According to r2SCAN, tetrapalladium sulfide [P-42$_{1}$c] (uniaxial strain ε = -1% along [110]) has a D(E) averaged from about 0.2 eV below to about 0.2 eV above E$_{F}$ of 0.497 states/eV per atom, an E(ε) − E(0) of 0.566 meV atom⁻¹ and an axial stress under uniaxial loading (tensile positive) of -1.213 GPa.

According to r2SCAN, Ta$_{2}$TiCo$_{9}$ [P-3m1] ((0001)-plane biaxial strain: -3%) has a lattice parameter a of 4.913 angstrom, a unit-cell edge length c of 6.299 angstrom, a mass per unit volume of 11.86 g cm⁻³, a nearest-neighbor distance averaged over all atoms of 2.449 angstrom, a shortest Co–X distance (X in the first shell) of 2.440 angstrom and a largest Co–ligand distance in the first coordination shell of 2.563 angstrom.

According to HSE06, ordered MgSiP$_{0.5}$Sb$_{0.5}$As [C2] (+3% biaxial strain parallel to (001), zero out-of-plane strain) has a calculated minimum direct energy gap of 1.552 eV.

According to PBEsol, MoNi [P21/m] has an incompressibility of 264 GPa.

At the LDA level, ordered In$_{0.5}$Ga$_{0.5}$SeI [Cm] ((010)-plane biaxial strain: +0.75%) shows a mean atomic volume of 31.5 Å^3/atom.

According to r2SCAN, AgCu2Al [P4/mmm] has an incompressibility of 134 GPa.

According to Buckingham (force field), anatase titania [I4$_{1}$/amd] (+1.6% biaxial strain parallel to (001), zero out-of-plane strain) has an E(ε) − E(0) of 8.976 meV atom⁻¹ and an average in-plane stress (tensile positive) of 7.539 GPa.

At the rMGGAC level, ordered Mg$_{0.25}$Cd$_{0.75}$S$_{0.5}$Se$_{0.5}$ [Fmm2] shows a m$_{e}$* of 0.21 mₑ.

According to LDA, Cu$_{2}$In [Cmcm] ((001)-plane biaxial strain: +1%) has a mean atomic volume of 14.5 Å^3/atom.

According to MS-B86bl, Ca$_{2}$PtNiGe$_{2}$ [P-4m2] has a formation enthalpy of -0.63 eV/atom.

According to HSE06, In$_{3}$AlP$_{3}$Bi [R3m] has a calculated minimum direct energy gap of 0.574 eV.

At the HSE06 level, Na$_{2}$TaBiO$_{6}$ [R3] ((10-10)-plane biaxial strain: -1.6%) shows a calculated minimum direct energy gap of 3.157 eV.

According to LAK, PbSi3Ge4 [R3m] has a calculated bandgap of 0.00 eV.

According to PBEsol, W$_{2}$TaMo$_{3}$ [Cmm2] has a minimum optical phonon frequency ω$_{min}$ at the Γ point (imaginary modes negative) of 62.17 cm⁻¹, an electron-phonon coupling constant λ of 0.286 and an electron mean free path at 300 K of 16.33 nm.

At the PET-OMat-S+D3(BJ) (machine-learned potential) level, CaSiN2 [I-42d] shows an elastic stiffness constant C$_{44}$ of 109.4 GPa, a Poisson's ratio from the Hill-averaged bulk and shear moduli of 0.278, a polycrystalline longitudinal sound velocity of 8.340 km/s, a v$_{t}$ (polycrystal) of 4.626 km/s and a Debye temperature from elastic wave velocities of 671.6 K.

At the PBEsol level, ordered Cd$_{0.5}$Hg$_{0.5}$S [P3m1] ((0001)-plane biaxial strain: +2.4%) shows a minimum optical phonon frequency ω$_{min}$ at the Γ point (imaginary modes negative) of 31.83 cm⁻¹.

At the PBEsol level, NaSrSeCl [R3m] shows a minimum optical phonon frequency ω$_{min}$ at the Γ point (imaginary modes negative) of 101.7 cm⁻¹, an average high-frequency dielectric constant of 3.811, a directionally averaged lattice thermal conductivity κ$_{L}$ at 300 K of 2.005 W m⁻¹ K⁻¹, a lattice thermal conductivity κ$_{⊥}$ (normal to c) at 300 K of 2.443 W m⁻¹ K⁻¹, a c-axis lattice thermal conductivity at 300 K of 1.130 W m⁻¹ K⁻¹ and a κ$_{l}$,avg (300 K, no isotope scattering) of 2.016 W m⁻¹ K⁻¹.

According to r2SCAN, MgCdZnSe$_{3}$ [P1] has an average high-frequency dielectric constant of 5.571 and a long-wavelength index of refraction (isotropic average) of 2.360.

At the MS-B86bl level, SrPAs [Cmcm] (remark: doubtful: it includes the strain energy of another functional's geometry) shows a formation enthalpy of -0.53 eV/atom.

At the v2-sregTM level, TmBi$_{2}$O$_{4}$Br [P4/mmm] ((001)-plane biaxial strain: -1.5%) shows a magnetic moment per atom of 0.25 μB/atom.

According to HSE06, ordered CaZn$_{1.5}$Cd$_{0.5}$SeTe$_{2}$ [C2] has a calculated minimum direct energy gap of 1.902 eV.

At the r2SCAN level, CrRh$_{4}$ [I4/mmm] shows a calculated bandgap of 0.00 eV.

At the HSE06 level, Nb$_{2}$Fe [P-3m1] (with the lattice vectors of Nb$_{2}$Ru) shows a D(E) averaged from about 0.2 eV below to about 0.2 eV above E$_{F}$ of 0.844 states/eV per atom, a near-E$_{F}$ spin polarization of -1.14 % and a maximum spin magnetic moment on a single atom of 2.988 μB.

According to HSE06, SnSi$_{5}$C$_{6}$ [P1] has a mean atomic volume of 11.5 Å^3/atom.